defect chalcopyrite ZnGa2S4 in I-4 by ensemble Monte Carlo (on r2SCAN's valleys corrected by HSE06) -> average electron transit velocity for the first 50 nm traveled in a 100 kV/cm field 1.73 10⁷ cm/s, v_drift (electrons, F = 100 kV/cm) 1.57 10⁷ cm/s
La10Sn4O3 in I4/mmm by PBEsol -> magnetic moment per atom 0.00 Bohr magnetons per atom
monoclinic Ce3GeTe2(131) surface in C2/m, #12 by r2SCAN -> surface energy per unit area 0.56 J/m²
hexagonal BaCuGe in P-6m2, #187 by r2SCAN -> formation energy -0.41 eV/atom
tetragonal Sr2ZnN2 in I4/mmm, #139 by r2SCAN -> compression modulus 73 GPa
LaAg2Sb2 in P4/nmm, (100) surface by r2SCAN+rVV10 -> E_vac − E_F 4.27 eV
monoclinic CdAl4P4Se in Cm, #8 by r2SCANh -> computed energy band gap 2.64 eV
LaScSi3 in Cmcm by anisotropic Eliashberg theory in r2SCAN -> superconducting transition temperature from anisotropic Eliashberg theory in r2SCAN, including any correction for spin-orbit coupling 0.2 K
tetragonal TlSe(301) surface by r2SCAN -> surface energy per unit area 0.25 J/m²
hexagonal Al4SiC4 by Boltzmann equation in r2SCAN -> relative coherence contribution to the lattice thermal conductivity at 300 K (BTE, r2SCAN) 1.18 %, r2SCAN Boltzmann-transport lattice thermal conductivity anisotropy (highest/lowest direction) at 300 K 1.60, κ_lat along the lowest-conductivity axis (T = 300 K, BTE, r²SCAN) 20.25 W/mK, r2SCAN BTE mode-averaged phonon linewidth normalized by frequency at 300 K 0.89 %, directionally averaged lattice contribution to the thermal conductivity at 300 K (DFT, r2SCAN) 28.3 W/mK
triclinic NaPdF3 in P-1, #2 by HSE06 -> computed energy band gap 2.65 eV
Ca3Ga2Ge4O14 in C2 by r2SCAN -> ρ 4.57 g/cc, E_compound − E_competing phases 31 meV/atom, cohesive energy of the solid 5.28 eV/atom